Calculated properties

- Al3GaAs4 (space group P-43m, #215), substitutional In impurity at the Ga site, 1 out of 4: DFT (PBEsol) substitutional energy 0.3 eV
- Cd3TeSSe (space group Cm): DFT (r2SCAN) heat of formation -0.7 eV/atom
- In3Al2P5 (100) surface (space group I-4m2, #119), d_slab = 8.1 Å: PET-OMAD-S (machine-learned potential) surface energy 0.8 J/m^2
- YGa2, (11-20) film, about 13 Å thick, with Pb for the outermost Ga: DFT (r2SCAN) density of states within about 0.2 eV of the Fermi energy 0.415 states/eV per atom